Simulation summary

- orthorhombic ZrTiSiGe [Pmmm], +3% uniaxial deformation along [001]: PBE volume per atom 17.5 Å³ per atom